1. La2GaGe3 (Pmm2): r²SCAN states at the Fermi level per eV per atom of its element (La 5d) 0.50, states at the Fermi level per eV per atom of its element (La 4f) 0.16, states at the Fermi level per eV per atom of its element (Ga 4s) 0.076, states at the Fermi level per eV per atom of its element (Ga 4p) 0.23, states at the Fermi level per eV per atom of its element (Ge 4s) 0.12, states at the Fermi level per eV per atom of its element (Ge 4p) 0.30